Calculated properties

Crystal, Space group, Method, Remark, Highest zone-center phonon frequency [cm-1]
Mg₂IrRhZn₄, "Amm2, #38", PET-OMAD-S (machine-learned potential), without LO-TO splitting, 297
TiTaRu₂Si₄, "P4mm, #99", PET-OMat-S (machine-learned potential), without LO-TO splitting, 373